Calculated properties

* Li2Ta4O11 (R-3c): r2SCAN constant-volume specific heat (Cv, 298 K) 0.349 J/g·K
* HgO7S2 (P21/c, no. 14): r2SCAN constant-volume specific heat (Cv, 298 K) 0.432 J/g·K